First-principles data

aragonite-type EuCO3 by r²SCAN -> average Bader volume of Eu 18.2 Å³, average Bader volume of C 2.9 Å³, average Bader volume of O 14.3 Å³
Sr2Pt3ZnSn4 (P-4m2) by r²SCAN -> average Bader volume of Sr 19.4 Å³, average Bader volume of Pt 28.2 Å³, average Bader volume of Zn 18.1 Å³, average Bader volume of Sn 22.8 Å³
La2PSe (Pmmn) by r2SCAN+rVV10 -> average Bader volume of La 22.9 Å³, average Bader volume of P 32.4 Å³, average Bader volume of Se 33.3 Å³
BaPr2MnS5 (I4/mcm) by r²SCAN -> average Bader volume of Ba 26.7 Å³, average Bader volume of Pr 19.2 Å³, average Bader volume of Mn 12.9 Å³, average Bader volume of S 28.2 Å³
AgHf4Te8 (F-43m) by r2SCAN+rVV10 -> average Bader volume of Ag 23.9 Å³, average Bader volume of Hf 15.3 Å³, average Bader volume of Te 39.2 Å³
Pd4Cu3In (I4/mmm) by r²SCAN -> average Bader volume of Pd 16.3 Å³, average Bader volume of Cu 11.4 Å³, average Bader volume of In 14.3 Å³
K2CaV2O7 (P-1) by r²SCAN -> average Bader volume of K 19.4 Å³, average Bader volume of Ca 12.3 Å³, average Bader volume of V 7.6 Å³, average Bader volume of O 17.9 Å³
Pr2(C2O4)3·6H2O (P21/c) by r2SCAN+rVV10 -> average Bader volume of Pr 16.3 Å³, average Bader volume of H 1.8 Å³, average Bader volume of C 5.1 Å³, average Bader volume of O 16.1 Å³
Ba2Mg3AlSn4 (P-4m2) by r²SCAN -> average Bader volume of Ba 29.8 Å³, average Bader volume of Mg 8.2 Å³, average Bader volume of Al 20.4 Å³, average Bader volume of Sn 45.7 Å³
Rh3PdAl4 (P4/mmm) by r²SCAN -> average Bader volume of Rh 21.7 Å³, average Bader volume of Pd 21.0 Å³, average Bader volume of Al 5.4 Å³
Ti2Sn (P63/mmc) by r²SCAN -> average Bader volume of Ti 13.5 Å³, average Bader volume of Sn 27.5 Å³
K3TiO3(NH2) (P-1) by r²SCAN -> average Bader volume of K 20.0 Å³, average Bader volume of Ti 8.6 Å³, average Bader volume of O 18.9 Å³, average Bader volume of N 20.7 Å³, average Bader volume of H 3.7 Å³
CrVO2Br2 (Pmm2) by r2SCAN+U+rVV10 -> average Bader volume of Cr 8.7 Å³, average Bader volume of V 8.8 Å³, average Bader volume of O 12.1 Å³, average Bader volume of Br 32.4 Å³
HfTi5Pd6 (Cmmm) by r²SCAN -> average Bader volume of Hf 13.9 Å³, average Bader volume of Ti 10.9 Å³, average Bader volume of Pd 20.3 Å³
SrCa2Br6 (C2/m) by r2SCAN+rVV10 -> average Bader volume of Sr 19.3 Å³, average Bader volume of Ca 13.9 Å³, average Bader volume of Br 41.8 Å³
RbTlB2Br8 (R-3) by r2SCAN+rVV10 -> average Bader volume of Rb 30.6 Å³, average Bader volume of Tl 31.6 Å³, average Bader volume of B 4.4 Å³, average Bader volume of Br 36.6 Å³
PtCu3Au2 (Cmmm) by r²SCAN -> average Bader volume of Pt 17.5 Å³, average Bader volume of Cu 10.6 Å³, average Bader volume of Au 17.7 Å³
Sc2Cu2Ge3 (Cmcm) by r²SCAN -> average Bader volume of Sc 11.7 Å³, average Bader volume of Cu 13.7 Å³, average Bader volume of Ge 21.3 Å³
HfTiCu2Si4 (P4mm) by r²SCAN -> average Bader volume of Hf 13.4 Å³, average Bader volume of Ti 9.9 Å³, average Bader volume of Cu 12.2 Å³, average Bader volume of Si 16.7 Å³
SrYSe2F (P4/nmm) by r²SCAN -> average Bader volume of Sr 17.7 Å³, average Bader volume of Y 15.8 Å³, average Bader volume of Se 37.0 Å³, average Bader volume of F 14.0 Å³
BiIn2GaI6 (R3) by r2SCAN+rVV10 -> average Bader volume of Bi 24.7 Å³, average Bader volume of In 35.3 Å³, average Bader volume of Ga 21.9 Å³, average Bader volume of I 50.6 Å³
Chevrel-phase PrMo6S8 by r²SCAN -> average Bader volume of Pr 20.1 Å³, average Bader volume of Mo 13.3 Å³, average Bader volume of S 22.6 Å³
Sr4Hf3SnO12 (P-1) by r²SCAN -> average Bader volume of Sr 16.2 Å³, average Bader volume of Hf 9.7 Å³, average Bader volume of Sn 9.7 Å³, average Bader volume of O 13.9 Å³
Ruddlesden-Popper Sr2SnO4 (I4/mmm) by r²SCAN -> average Bader volume of Sr 17.2 Å³, average Bader volume of Sn 9.2 Å³, average Bader volume of O 15.1 Å³
Dy2GeO5 (C2/c) by r²SCAN -> average Bader volume of Dy 13.8 Å³, average Bader volume of Ge 7.9 Å³, average Bader volume of O 15.3 Å³
CuAu5Bi4 (I4) by r²SCAN -> average Bader volume of Cu 12.7 Å³, average Bader volume of Au 22.7 Å³, average Bader volume of Bi 25.1 Å³
YbNiB4 (Pbam) by r²SCAN -> average Bader volume of Yb 12.3 Å³, average Bader volume of Ni 9.8 Å³, average Bader volume of B 8.4 Å³
TiV6Al (Amm2) by r²SCAN -> average Bader volume of Ti 11.7 Å³, average Bader volume of V 14.7 Å³, average Bader volume of Al 16.3 Å³
Fe2Al (I4/mmm) by r²SCAN -> average Bader volume of Fe 14.5 Å³, average Bader volume of Al 8.1 Å³
SrCo4In2Ge4 (I-42m) by r²SCAN -> average Bader volume of Sr 17.0 Å³, average Bader volume of Co 13.3 Å³, average Bader volume of In 19.4 Å³, average Bader volume of Ge 18.4 Å³
ScZr4N (C2/c) by r²SCAN -> average Bader volume of Sc 14.9 Å³, average Bader volume of Zr 23.7 Å³, average Bader volume of N 12.1 Å³
Ir5Zn (P4/mmm) by r²SCAN -> average Bader volume of Ir 14.8 Å³, average Bader volume of Zn 10.4 Å³